DFT results

(11-20)-oriented HgCdSSe surface (No. 160), 6.5 Å thick layer
functional: DFT (PBE)
E_vac − E_VBM: 5.60 eV

(11-20)-oriented zinc tin nitride surface (No. 160), 6.8 Å thick layer
functional: PBE+D3(BJ)
E_vac − E_VBM: 5.23 eV

(001)-oriented RbBSe3 surface (No. 14), 8.9 Å thick layer
functional: HSE06@PBE
E_vac − E_VBM: 5.20 eV

tungsten sulfoselenide (No. 12), nanosheet, 3-layer
functional: DFT (PBE)
E_vac − E_VBM: 4.98 eV

wurtzite CdTe (P63mc), (10-10) surface, 12.1 Å film
functional: DFT (PBE)
E_vac − E_VBM: 5.30 eV
lab value: CdTe (F-43m): ionisation energy 5.7 eV

(10-10)-oriented wurtzite cadmium(II) oxide surface, 15.7 Å thick layer
functional: DFT (r2SCAN)
E_vac − E_VBM: 5.67 eV

4H-Ge (P63/mmc), (10-10) surface, 10.4 Å film, hydrogen-capped
functional: r2SCAN+D3(BJ)
E_vac − E_VBM: 4.47 eV

(11-20)-oriented scandium aluminate surface (No. 161), 5.1 Å thick layer
functional: DFT (PBEsol)
E_vac − E_VBM: 6.39 eV